Computed values

compound  system  method  remark  kinetic energy of the retained atoms at the end of the 113 fs run [eV]  net potential energy gained by the end of the 113 fs simulation [eV]  cumulative energy removed by heat-bath damping at the end of the run (t = 113 fs) [eV]
clean W(100)  one impact of a neutral 15 eV He atom, incident along the normal, on a line that passes 0.70 Å from W at the top and 1.57 Å from W 1.5 Å below the top, slab at 0 K  r2SCAN molecular dynamics  one trajectory, not a mean  0.20  0.39  0.02